Calculated properties

Within DFT (LDA), Ag<sub>4</sub>Li<sub>3</sub>Zn (Im-3m) (remark: doubtful: it includes the strain energy of another functional's geometry) is found to have an energy of mixing from AgZn and AgLi in the Pm-3m structure of -35.04 meV/atom.